WPtAg (P4/nmm), -1.2% biaxial strain in the (001) plane
functional: EAM (force field)
remark: without LO-TO splitting
highest optical phonon frequency at Γ: 174 cm⁻¹